compound  space group  system  functional  remark  result
CuMn₅O₁₂  C2/m, #12  -  r2SCAN+U+rVV10  -  hole mass (along a) 2.7 m_e; hole mass (along b) 35 m_e
La₄RhSe₃  Cmmm, #65  -  r2SCAN+rVV10  -  bulk modulus 67 GPa
Li₃Ce₃TiS₈  R3̄m, #166  -  r²SCAN  -  energy of formation -1.92 eV per atom
Mg₄Rh₅Zn  P4/mmm, #123  -  r²SCAN  -  states at the Fermi level 0.47 per eV per atom
LiPaCl₆  C2/m, #12  -  r2SCAN+rVV10  -  volume 26.3 Å³ per atom
LiTi₂CoIr₂Al₂  P4̄m2, #115  -  r²SCAN  -  net moment 0.00 μB per atom
Be2(BO3)(OH)·H2O  P1  -  r2SCAN+rVV10  -  elastic constant (C24) -7.2 GPa; elastic constant (C25) -1.4 GPa; elastic constant (C26) 0.3 GPa; elastic constant (C34) 7.2 GPa; elastic constant (C35) -2.3 GPa; elastic constant (C36) -1.5 GPa
CsRbGeF₆  P312, #149  -  r²SCAN  -  mean electron mass 0.59 electron masses
Ti3V3Ir2  R32  193Ir Mössbauer spectrum  r²SCAN  -  isomer shift against Ir metal (Ir) 2.18 mm/s
Ca6AsN2Br3  C2/m  -  r²SCAN  -  electrons per atom (filled shells, Br 4p) 5.7; band centre from the valence band top (filled shells, Br 4p) -4.22 eV
CaInGe  C2/m, #12  -  r²SCAN  metallic, and in good metals electrons carry most of the heat  electronic thermal conductivity by Wiedemann Franz at 300 K 13 W/(m K); bulk over shear modulus 2.35; longitudinal sound speed 3.87 km/s; transverse sound speed 2.01 km/s; mean sound speed 2.25 km/s; Debye temperature 231 K; minimum lattice thermal conductivity 0.52 W/(m K)
Ba₈Y₄CuW₃O₂₄  I4/mmm, #139  -  HSE06  -  calculated band gap 2.35 eV